Calculated properties

With HISS, we obtain for F on O's site next to Lu on Hf's site in monoclinic HfO2 [P21/c] (on the O site with 3 Hf neighbours at a mean 2.08 Å, net spin 0 μB at charge 0 and 1 μB at charge -1) (remark: depends on the cell's size; the carrier changes its orbital on the way; from an extrapolated curve; such barriers missed their lab check, and real ones can be far lower) a classical barrier for electron capture at charge state 0 (configuration-coordinate diagram) of 0.18 eV and a Marcus-theory energy barrier to electron capture, initial charge 0 of 0.19 eV. With HSE06 hybrid DFT, we obtain for Cd on Si's site in diamond cubic Si [Fd-3m] (net spin 3 μB at charge +1 and 2 μB at charge 0) (remark: the spin is unsure; from an extrapolated curve; such barriers missed their lab check, and real ones can be far lower) a classical barrier for electron capture at charge state +1 (configuration-coordinate diagram) of 1.43 eV and a classical h⁺ capture barrier (CCD curve crossing, q_initial = 0) of 0.01 eV. Calculations on a substitutional sulfur impurity at the carbon site complexed with the carbon self-interstitial (S_C–C_i) in 4H-SiC [P63mc] (hexagonal C site, spin moment 1 μB in charge state +1 and 0 μB in charge state 0, metastable in charge state 0) with HSE06 hybrid DFT (remark: such barriers missed their lab check, and real ones can be far lower) yield a classical barrier for electron capture at charge state +1 (configuration-coordinate diagram) of 1.59 eV, a Marcus-theory energy barrier to electron capture, initial charge +1 of 0.42 eV and a Marcus activation energy for hole capture by the defect in charge state 0 of 0.59 eV. With HSE06 hybrid DFT, we obtain for a substitutional aluminum impurity at the gallium site complexed with a substitutional phosphorus impurity at the nitrogen site (Al_Ga–P_N) in GaN (total spin moment of 1 μB in the +1 charge state and 0 μB in the 0 charge state) (remark: the pair isn't bound at some charges; from an extrapolated curve; such barriers missed their lab check, and real ones can be far lower) a classical h⁺ capture barrier (CCD curve crossing, q_initial = 0) of 0.02 eV and a Marcus activation energy for hole capture by the defect in charge state 0 of 0.03 eV. Calculations on a vacancy of Si in α-quartz SiO2 [P3221] (net spin 0 μB at charge 0 and 1 μB at charge -1, in a metastable form at charge 0) with HISS (remark: may be a broken-symmetry spin state; one charge is never the lowest (negative U); the carrier's state changes on the way, so the curve is extrapolated; the carrier changes its orbital on the way; one vibration describes it poorly; from an extrapolated curve; such barriers missed their lab check, and real ones can be far lower) yield a classical barrier for electron capture at charge state 0 (configuration-coordinate diagram) of 0.39 eV. With HISS, we obtain for a substitutional osmium impurity at the titanium site (Os_Ti) in rutile TiO2 [P42/mnm] (total spin moment of 3 μB in the +1 charge state and 2 μB in the 0 charge state) (remark: depends on the cell's size; from an extrapolated curve; such barriers missed their lab check, and real ones can be far lower) a classical barrier for electron capture at charge state +1 (configuration-coordinate diagram) of 0.06 eV. Calculations on interstitial nitrogen (N_i) in ordered Hf0.5Zr0.5O2 [Pc] (total spin moment of 1 μB in the -2 charge state and 0 μB in the -3 charge state) with DD-r2SCAN (remark: one charge is never the lowest (negative U); the same atoms are lower as another defect; the host also self-traps holes; from an extrapolated curve; such barriers missed their lab check, and real ones can be far lower) yield a classical h⁺ capture barrier (CCD curve crossing, q_initial = -3) of 0.75 eV. With r2SCAN meta-GGA, we obtain for a substitutional nitrogen impurity at the oxygen site complexed with a gallium monovacancy (N_O–V_Ga) in monoclinic Ga2O3 (Ga site with 4 O neighbours at a mean 1.84 Å and O site with 3 Ga neighbours at a mean 1.87 Å, magnetic moment 1 μ_B at q = +1 and 2 μ_B at q = 0, metastable configuration at q = +1) (remark: it has rearranged away from the named sites; the same atoms are lower as another defect; one charge is never the lowest (negative U); one vibration describes it poorly; from an extrapolated curve; such barriers missed their lab check, and real ones can be far lower) a classical barrier for electron capture at charge state +1 (configuration-coordinate diagram) of 0.70 eV. Calculations on interstitial silver (Ag_i) in corundum (Al2O3) (total spin moment of 1 μB in the +2 charge state and 0 μB in the +1 charge state) with HSE06 hybrid DFT (remark: the same atoms are lower as another defect; from an extrapolated curve; such barriers missed their lab check, and real ones can be far lower) yield a classical h⁺ capture barrier (CCD curve crossing, q_initial = +1) of 0.10 eV. Calculations on a substitutional nitrogen impurity at the oxygen site complexed with a zinc-on-gallium antisite (N_O–Zn_Ga) in InGaZnO4 [P2/m] (ordered cations, at the O site with nearest neighbours 2 Ga + 2 Zn (d_avg = 2.03 Å), spin moment 1 μB in the -1 charge state and 0 μB in the -2 charge state) with r2SCAN meta-GGA (remark: the pair isn't bound at some charges; such barriers missed their lab check, and real ones can be far lower) yield a classical barrier for electron capture at charge state -1 (configuration-coordinate diagram) of 0.23 eV, a Marcus-theory energy barrier to electron capture, initial charge -1 of 0.22 eV, a classical h⁺ capture barrier (CCD curve crossing, q_initial = -2) of 0.49 eV and a Marcus activation energy for hole capture by the defect in charge state -2 of 0.21 eV. Calculations on a substitutional phosphorus impurity at the aluminum site (P_Al) in AlN (net magnetization 1 μB (q = +1), 0 μB (q = 0), metastable geometry for q = +1) with HISS (remark: one charge is never the lowest (negative U); such barriers missed their lab check, and real ones can be far lower) yield a classical barrier for electron capture at charge state +1 (configuration-coordinate diagram) of 0.21 eV, a Marcus-theory energy barrier to electron capture, initial charge +1 of 0.23 eV, a classical h⁺ capture barrier (CCD curve crossing, q_initial = 0) of 1.95 eV and a Marcus activation energy for hole capture by the defect in charge state 0 of 0.54 eV. With r2SCAN meta-GGA, we obtain for a substitutional gold impurity at the indium site (Au_In) in bixbyite In2O3 [Ia-3] (In site with 6 O ligands, mean bond length 2.19 Å, net spin moment 1 μB when the charge is +1 and 0 μB when it is 0, metastable geometry at charge +1) (remark: one charge is never the lowest (negative U); the host also self-traps holes; such barriers missed their lab check, and real ones can be far lower) a classical h⁺ capture barrier (CCD curve crossing, q_initial = 0) of 0.00 eV and a Marcus activation energy for hole capture by the defect in charge state 0 of 0.00 eV.